Er3GaS6 in Cmc21
functional: r2SCAN
remark: without LO-TO splitting
top optical phonon: 378 cm-1

Sc4In2O9 in P-3c1
functional: r2SCANh
remark: without LO-TO splitting
top optical phonon: 688 cm-1

double perovskite barium erbium niobate
functional: r2SCAN0
remark: without LO-TO splitting
top optical phonon: 844 cm-1

Ba3CaO4 in Amm2
functional: PBE0
remark: without LO-TO splitting
top optical phonon: 331 cm-1